First-principles data

## SrInP (No. 129)
GGA-PBEsol results
remark: without LO-TO splitting
top optical phonon: 318 cm-1

## V3S2 (No. 139)
rVV10 results
remark: without LO-TO splitting
top optical phonon: 392 cm-1

## Ag9Cu (No. 123)
GGA-PBEsol results
remark: without LO-TO splitting
top optical phonon: 199 cm-1

## Sb2STe2 (P2/m)
PET-OMAD-S+D3(BJ) (machine-learned potential) results
remark: without LO-TO splitting
top optical phonon: 222 cm-1

## LiRuO3 (No. 11)
GGA-PBEsol results
remark: without LO-TO splitting
top optical phonon: 798 cm-1

## Cd3ZnTe4 (No. 26)
GGA-PBEsol results
remark: without LO-TO splitting
top optical phonon: 183 cm-1

## Sc2Sb2Se3Te3 (No. 8)
rVV10 results
remark: without LO-TO splitting
top optical phonon: 241 cm-1

## Ag2CdGeSe2Te2 (No. 42)
MACE-MPA-0+D3(BJ) (machine-learned potential) results
remark: without LO-TO splitting
top optical phonon: 222 cm-1

## CsCuAs (No. 12)
GGA-PBEsol results
remark: without LO-TO splitting
top optical phonon: 309 cm-1

## BeAg2SnS4 (I-42m)
PET-OMat-S (machine-learned potential) results
remark: without LO-TO splitting
top optical phonon: 523 cm-1

## BeZnSn2As4 (I-42m)
PET-MAD-S 1.6 (machine-learned potential) results
remark: without LO-TO splitting
top optical phonon: 480 cm-1

## LaRuSn3 (No. 107)
PET-OMat-S (machine-learned potential) results
remark: without LO-TO splitting
top optical phonon: 238 cm-1